## LuTaO$_4$ in C2/m, no. 12
DFT-r2SCAN results
formation energy: -3.5 eV/atom

## V$_{14}$PdIr in Pm-3m, no. 221
DFT (LDA) results
remark: doubtful: the average over energy may be far from the value at the Fermi level itself, and can even change the other way
density of states within about 0.4 eV of the Fermi level: 1.208 states/eV per atom

## Y$_4$CTe$_2$ in C2/m, no. 12
DFT-PBEsol results
volume: 24 Å³/atom

## rutile-type MoO$_2$, (110) slab, slab thickness = 13.9 Å
HISS results
calculated band gap: 0.0 eV